Calculated properties

| compound | system | theory | remark | result |
|---|---|---|---|---|
| a-In-Ga-O (cation ratio In:Ga = 1:5) | O atom (bonded to 1 In and 2 Ga; to 1 In and 3 Ga without the defect; 2.72 Å from the defect) at an O vacancy (charge +2; the missing O was bonded to 2 In and 2 Ga; nearest metals Ga at 2.0 Å, In at 2.4 Å, In at 3.0 Å, Ga at 3.1 Å and In at 3.3 Å) | LAK on r2SCAN geometries | such values missed their lab check; a learned potential made the glass; includes a lasting rearrangement of the glass | quadrupole coupling C_Q of ¹⁷O -4.31 MHz |
| amorphous InGaZnO_x (In/Ga/Zn molar ratio 3/2/1) | O atom (bonded to 3 In; 2.92 Å from the defect) at interstitial H (charge -1; as H on metal; nearest metals Ga at 1.6 Å, In at 2.5 Å, In at 2.7 Å, Ga at 3.2 Å and Ga at 3.3 Å) | HSE06 on r2SCAN geometries | such values missed their lab check; a learned potential made the glass; usually not the lowest form at this charge; includes a lasting rearrangement of the glass | quadrupole coupling C_Q of ¹⁷O 6.40 MHz |
| amorphous InGaZnO_x (In/Ga/Zn molar ratio 5/1/6) | O atom (bonded to 1 In, 1 Ga and 2 Zn; 2.68 Å from the defect) at an O vacancy holding two H (charge 0; as two H on metals; the missing O was bonded to 1 In, 1 Ga and 1 Zn; nearest metals Zn at 1.9 Å, Ga at 1.9 Å, In at 2.3 Å, Zn at 3.4 Å and Zn at 3.5 Å) | LAK on r2SCAN geometries | such values missed their lab check; a learned potential made the glass | quadrupole coupling C_Q of ¹⁷O 2.77 MHz |
| amorphous InGaZnO_x (In/Ga/Zn molar ratio 1/1/2) | O atom (bonded to 2 Ga and 2 Zn at 1.86 to 2.14 Å), sample 3, generated by quenching, no defect introduced | r2SCAN with semicore states | such values missed their lab check; a learned potential made the glass | quadrupole coupling C_Q of ¹⁷O 3.20 MHz |
| amorphous Ga2O3 | O atom (bonded to 3 Ga; to 4 Ga without the defect; 3.52 Å from the defect) at interstitial H (charge -1; as a hydroxyl; nearest metals Ga at 2.0 Å, Ga at 2.5 Å, Ga at 2.5 Å, Ga at 3.1 Å and Ga at 3.7 Å) | HSE06 on r2SCAN geometries | such values missed their lab check; a learned potential made the glass; metals trap two of the electrons, and in HSE06 such forms are almost never as stable as charge +1 | quadrupole coupling C_Q of ¹⁷O 3.97 MHz |
| amorphous InGaZnO4 with a low mass density of 4.75 g cm⁻³ | O atom (bonded to 1 In and 2 Ga; 3.64 Å from the defect) at interstitial H (charge +1; as a hydroxyl; nearest metals Ga at 2.5 Å, Ga at 2.5 Å, Zn at 2.6 Å, In at 2.9 Å and In at 3.2 Å) | HSE06 on r2SCAN geometries | such values missed their lab check; a learned potential made the glass; the structure isn't a minimum in HSE06 | quadrupole coupling C_Q of ¹⁷O 5.03 MHz |
| amorphous InGaZnO_x (In/Ga/Zn molar ratio 2/1/3) | O atom (bonded to 1 Ga and 3 Zn; to 2 Ga and 2 Zn without the defect; 2.61 Å from the defect) at an O vacancy (charge 0; the missing O was bonded to 1 In, 1 Ga and 2 Zn; nearest metals Ga at 1.7 Å, In at 1.9 Å, Zn at 2.0 Å, Zn at 2.6 Å and Ga at 2.8 Å) | r2SCAN | such values missed their lab check; a learned potential made the glass; it may ionize in a larger cell | quadrupole coupling C_Q of ¹⁷O -1.70 MHz; field-gradient asymmetry η 0.68 |
| amorphous In-Ga-Zn oxide (In:Ga:Zn = 10:1:1) | O atom (bonded to 4 In; 3.02 Å from the defect) (the higher in coupling of 2 such) at an O vacancy (charge +2; the missing O was bonded to 4 In; nearest metals In at 2.1 Å, In at 2.3 Å, In at 2.7 Å, In at 2.9 Å and In at 3.2 Å) | HSE06 on r2SCAN geometries | such values missed their lab check; a learned potential made the glass | quadrupole coupling C_Q of ¹⁷O 3.54 MHz |
| amorphous InGaZnO_x (In/Ga/Zn molar ratio 2/1/1) | O atom (bonded to 4 In at 2.08 to 2.60 Å), sample 7, generated by quenching, no defect introduced | r2SCAN with semicore states | such values missed their lab check; a learned potential made the glass | quadrupole coupling C_Q of ¹⁷O 3.68 MHz |
| amorphous InGaZnO_x (In/Ga/Zn molar ratio 1/3/2) | O atom (bonded to 1 In, 1 Ga and 1 Zn at 1.80 to 2.11 Å), sample 3, generated by quenching, no defect introduced | LAK on r2SCAN geometries | such values missed their lab check; a learned potential made the glass | quadrupole coupling C_Q of ¹⁷O 4.78 MHz |
| amorphous In2O3 | O atom (bonded to 4 In; 3.91 Å from the defect) at an O vacancy (charge 0; the missing O was bonded to 3 In; nearest metals In at 1.8 Å, In at 1.8 Å, In at 2.5 Å, In at 3.4 Å and In at 3.7 Å) | HSE06 on r2SCAN geometries | such values missed their lab check; a learned potential made the glass | quadrupole coupling C_Q of ¹⁷O -1.95 MHz |
| a-In-Zn-O (cation ratio In:Zn = 1:2) | O atom (bonded to 1 In and 3 Zn; 2.33 Å from the defect) at interstitial H (charge -1; as a hydroxyl; nearest metals Zn at 2.5 Å, Zn at 2.5 Å, Zn at 2.7 Å, In at 2.9 Å and Zn at 3.1 Å) | LAK on r2SCAN geometries | such values missed their lab check; a learned potential made the glass; it may ionize in a larger cell; metals trap two of the electrons, and in HSE06 such forms are almost never as stable as charge +1; includes a lasting rearrangement of the glass | quadrupole coupling C_Q of ¹⁷O -2.14 MHz |
| a-In-Zn-O (cation ratio In:Zn = 1:3) | O atom (bonded to 2 In and 2 Zn; 2.70 Å from the defect) at an O vacancy (charge 0; the missing O was bonded to 3 In and 1 Zn; nearest metals In at 2.0 Å, In at 2.0 Å, In at 2.7 Å, Zn at 2.7 Å and Zn at 2.9 Å) | r2SCAN | such values missed their lab check; a learned potential made the glass; it may ionize in a larger cell | quadrupole coupling C_Q of ¹⁷O -2.25 MHz; field-gradient asymmetry η 0.37 |
| amorphous InGaZnO_x (In/Ga/Zn molar ratio 2/1/2) | O atom (bonded to 3 In and 1 Ga; 2.63 Å from the defect) at an O vacancy holding two H (charge +2; as one H on metal and a hydroxyl; the missing O was bonded to 2 In and 2 Zn; nearest metals In at 2.2 Å, In at 2.6 Å, Zn at 2.7 Å, Zn at 3.0 Å and In at 3.8 Å) | r2SCAN | such values missed their lab check; a learned potential made the glass; the structure isn't a minimum in HSE06 | quadrupole coupling C_Q of ¹⁷O 2.86 MHz; field-gradient asymmetry η 0.69 |
| amorphous InGaZnO_x (In/Ga/Zn molar ratio 4/2/3) | O atom (bonded to 2 In and 1 Zn; to 3 In and 1 Zn without the defect; 3.25 Å from the defect) at interstitial H (charge -1; as H on metal; nearest metals In at 1.8 Å, Zn at 1.8 Å, Ga at 2.8 Å, In at 2.9 Å and Zn at 3.0 Å) | r2SCAN | such values missed their lab check; a learned potential made the glass; usually not the lowest form at this charge | quadrupole coupling C_Q of ¹⁷O 2.33 MHz; field-gradient asymmetry η 0.83 |
| amorphous In-Ga oxide (In:Ga = 2:1) | O atom (bonded to 2 In and 1 Ga; 3.71 Å from the defect) at interstitial H (charge +1; as a hydroxyl; nearest metals Ga at 2.4 Å, In at 2.7 Å, Ga at 2.8 Å, Ga at 3.0 Å and In at 3.2 Å) | r2SCAN | such values missed their lab check; a learned potential made the glass | quadrupole coupling C_Q of ¹⁷O 5.12 MHz; field-gradient asymmetry η 0.32 |